{"compound": "Y3RhAu2Zn3", "space_group": "P-62m", "method": "r2SCAN", "field gradient Vzz (Au) [×10²¹ V/m²]": 10.9, "field gradient's asymmetry (Au)": 0.00}
{"compound": "rhombohedral tricalcium silicate", "system": "Al at the Si position, 3a site (0, 0, 0.66), most favorable growth conditions for the defect", "method": "r2SCAN with HSE06 band edges", "remark": "further charges may be stable; The perfect crystal gains by a distortion that a defect or a carrier set off in another calculation, so it is probably unstable at 0 K, and these numbers are for the undistorted form", "formation energy with Fermi level at valence band top (charge 0) [eV]": 0.54}